DFT results

Within rev-vdW-DF2, substitutional H at the Rh site 4.3 Å below the Al/Rh-terminated RhAl(110) surface (H sits at the side of the vacancy, whose formation is included) is found to have a H z-coordinate relative to the top atoms of the clean slab (positive towards vacuum) of -4.31 Å, a H displacement from the ideal lattice site of 1.29 Å, a minimum H–Rh interatomic distance of 1.65 Å, a net charge on hydrogen (Bader partitioning) of -0.45 e and a maximum host-atom displacement of 0.10 Å.

A Hf atom (bonded to 3 N and 5 C, and to Ge of the surface) of intact adsorbed HfCp(NMe2)3 on bare Si0.5Ge0.5(100) in the p(2×2) buckled-dimer reconstruction (coverage 0.82 per nm²) was studied in HSE06 ΔSCF on r2SCAN+rVV10 geometries (remark: not checked against measurements; one random arrangement of the alloy; partly dissociated, with a bond stretched by over 18%; at best metastable, as a reacted form is lower; less sure for a transition metal in a compound), where its ΔE_B(Hf 4f7/2) vs. gas-phase CpHf[N(CH3)2]3 (Hf bonded to 3 N and 5 C) equals 0.32 eV.

Within RPBE//rev-vdW-DF2, Ru(acac)2(CO)2* → Ru(CH3C(O)CHC(CH2)O)(acac)(CO)2* + H* (acac = acetylacetonate) on Ru(0001) with a preadsorbed NH layer of 3.8 per nm² (1.59 nm² cell, acac: acetylacetonate) (remark: the reactant is unbound in this method, so this means little) is found to have an activation energy from the adsorbed reactant of 0.21 eV.

Within rev-vdW-DF2, an ordered monolayer of the sulfonic acid C18H38O3S (R-SO3H → RSO3* + H*, R = octadecyl, H* on a surface anion) on bare monoclinic ZrO2(001) (3.73 molecules per nm², 1 per cell) (remark: this kind of calculation missed its lab check; such tilts were far too large) is found to have a tail-group tilt (from surface normal) of 50 deg.

Within r2SCAN+rVV10, the band of the rock of CH3 bonded to N (mixed with the antisymmetric N-C stretch of CH3 bonded to N; the 3rd highest in wavenumber of 3 such; 6 modes per cell) at the reacting site after the step Mg-O-H* + Hf(NMe2)4 → Mg-O-Hf(NMe2)3* + HNMe2 (earlier: MgCp2 binds at O-H and loses Cp as CpH, then H2O replaces the grafted group's Cp with OH, releasing CpH) on α-cristobalite SiO2(101) with a single-silanol density of 4.9 nm⁻² (1.6 nm² cell) (remark: such values missed their lab check in r2SCAN+rVV10; the product may have lower forms) is found to have a lowest harmonic frequency in the band of 1069 cm-1, an ω_harm (highest mode of the band) of 1114 cm-1, an ω_harm for an E-field along the surface normal of 1080 cm-1 and a harmonic IR band position for light polarized parallel to the surface of 1074 cm-1.

Within HSE06 on r2SCAN geometries, an O atom (bonded to 3 In and 1 Ga; 3.14 Å from the defect) at an O vacancy holding one H (charge -1; as H on metal; the missing O was bonded to 4 In; nearest metals In at 2.2 Å, In at 2.3 Å, In at 2.5 Å, In at 2.6 Å and Ga at 3.5 Å) in non-crystalline In–Ga–Zn oxide with [In]:[Ga]:[Zn] = 3:1:1 (remark: such values missed their lab check; a learned potential made the glass; it may ionize in a larger cell; metals trap two of the electrons, and in HSE06 such forms are almost never as stable as charge +1; the sign means little, as η is near 1) is found to have a NQCC C_Q for ¹⁷O of 3.16 MHz.

Within LAK on r2SCAN geometries, an In atom (neighbours O at 2.09, 2.10, 2.14, 2.26 and 2.35 Å; nearest metal Ga at 3.08 Å; 2.47 Å from the defect) at an O vacancy holding one H (charge 0; as H on metal; the missing O was bonded to 1 In and 2 Ga; nearest metals Ga at 1.8 Å, Ga at 1.9 Å, In at 2.5 Å, In at 3.3 Å and Ga at 3.4 Å) in amorphous indium gallium oxide with an atomic In:Ga ratio of 1:2 (remark: not checked against measurements; a learned potential made the glass; the isotropic part lacks core polarization; this form is never the stable one in HSE06) is found to have a Fermi contact term for ¹¹⁵In of 550 MHz, a ¹¹⁵In A-tensor principal value (smallest by absolute value) of 510 MHz, a second-strongest principal hyperfine coupling to the indium-115 nucleus of 512 MHz and an A_max(¹¹⁵In) (hyperfine principal value of largest magnitude) of 627 MHz.

Within ωB97X-D3(BJ), the oxidative addition Ru(CH2CHCHCH2)(CO)2(g) + CH3CH2I(g) → Ru(CH2CHCHCH2)(C2H5)I(CO)2(g) (remark: the path may end in a higher isomer of the product) is found to have a partial charge on the product's ruthenium atom (Hirshfeld scheme) of 0.31 e.